Computed values

We ran ωB97M-V//ωB97X-D3(BJ) on gaseous SnH(CF3) (name: hydrido(trifluoromethyl)tin) and found that its Sn 5p contribution to the orbital from which the electron is removed in vertical ionisation is 46 %, its Sn 5s contribution to the orbital from which the electron is removed in vertical ionisation is 20 %, its F 2p contribution to the orbital from which the electron is removed in vertical ionisation is 10 %, its H 1s contribution to the orbital from which the electron is removed in vertical ionisation is 9 %, its C 2p contribution to the orbital from which the electron is removed in vertical ionisation is 7 % and its weight of the vertical-ionisation hole orbital outside the span of the occupied free-atom shells is 4 %. We ran ωB97M-V//ωB97X-D3(BJ) on gaseous SnI (name: tin monoiodide) and found that its Sn 5p contribution to the orbital from which the electron is removed in vertical ionisation is 86 %, its I 5p contribution to the orbital from which the electron is removed in vertical ionisation is 11 % and its RMS radius of the orbital vacated by vertical ionization is 2.0 Å. We ran ωB97M-V//ωB97X-D3(BJ) on gaseous SnMe(OH)2 (name: dihydroxo(methyl)tin) and found that its Sn 5p contribution to the orbital from which the electron is removed in vertical ionisation is 35 %, its Sn 5s contribution to the orbital from which the electron is removed in vertical ionisation is 23 %, its O 2p contribution to the orbital from which the electron is removed in vertical ionisation is 21 %, its C 2p contribution to the orbital from which the electron is removed in vertical ionisation is 12 %, its weight of the vertical-ionisation hole orbital outside the span of the occupied free-atom shells is 5 % and its RMS radius of the orbital vacated by vertical ionization is 1.9 Å. We ran ωB97M-V//ωB97X-D3(BJ) on gaseous SnMeCl (name: chloro(methyl)tin) and found that its Sn 5p contribution to the orbital from which the electron is removed in vertical ionisation is 32 %, its C 2p contribution to the orbital from which the electron is removed in vertical ionisation is 26 %, its Sn 5s contribution to the orbital from which the electron is removed in vertical ionisation is 21 %, its Cl 3p contribution to the orbital from which the electron is removed in vertical ionisation is 13 % and its RMS radius of the orbital vacated by vertical ionization is 2.0 Å. When gaseous SnH2(thf) (name: dihydrido(tetrahydrofuran)tin) is calculated with ωB97M-V//ωB97X-D3(BJ), the Sn 5p contribution to the orbital from which the electron is removed in vertical ionisation is 56 %, the Sn 5s contribution to the orbital from which the electron is removed in vertical ionisation is 22 %, the H 1s contribution to the orbital from which the electron is removed in vertical ionisation is 19 % and the RMS radius of the orbital vacated by vertical ionization is 1.8 Å.